DFT results

Calculations on the gas-phase reaction Sb(OMe)3 → Sb(OMe)2 + OMe with ωB97M-V//PBE0-D3(BJ) (remark: not checked against measurements) yield a bond dissociation enthalpy at 298 K of 313.2 kJ/mol, a reaction Gibbs free energy at 298 K and 1 bar of 262 kJ/mol, a reaction Gibbs free energy at 500 K and 1 bar of 227 kJ/mol and a reaction Gibbs free energy at 700 K and 1 bar of 192 kJ/mol.
Calculations on the gas-phase reaction GaCl2(O2CH) → GaCl2 + O2CH with ωB97M(2)//PBE0-D3(BJ) (remark: not checked against measurements) yield a bond dissociation enthalpy at 298 K of 450.6 kJ/mol.
With HSE06 on r2SCAN geometries, we obtain for Zn-site-doped ZnO (P63mc, [Sb]/([Sb]+[Zn]) = 2.78%, N_Sb = 1.2×10²¹ cm⁻³) (non-SOC calculation, ordered array of charge-neutral dopants, undoped r2SCAN cell parameters, dopant point group 3m) (remark: not checked against measurements; another form is close in energy, and other methods may prefer it) a calculated mean energy of the in-gap impurity band above the valence band maximum of 0.68 eV, a calculated lower edge of the impurity band (IB) in the bandgap relative to E_V of 0.52 eV, a calculated E_max(in-gap impurity band) − E_v of 0.71 eV, a filling factor of the impurity band within the energy gap of 100 %, a percentage antimony character of the dopant-induced band in the gap of 24 % and a contribution from the neighbours of Sb to the impurity band in the band gap of 52 %.
Calculations on Au_{Si} in 4H-silicon carbide (hexagonal Si site, spin moment 2 μB in charge state +1 and 3 μB in charge state 0) with HSE06 (remark: such barriers missed their lab check, and real ones can be far lower) yield an E_b (Marcus), hole capture, q = 0 of 0.07 eV.